Computed values

| Crystal | Symmetry | Theory | Result |
|---|---|---|---|
| monoclinic Ga4N3F3 | C2, no. 5 | PBEsol+D3(BJ) | calculated energy band gap 1.06 eV |
| NaPF4 | R-3m | LDA | bulk elastic modulus 78 GPa |